[HSE06 on r2SCAN+rVV10 geometries] layered hexagonal (held flat) GaN with Be on 4.17% of the cation sites and Ge on 4.17% of the cation sites, stress-free, one quasi-random Ga44Be2Ge2N48 cell (remark: not checked against measurements): ΔE relative to wurtzite = 478.7 meV per formula unit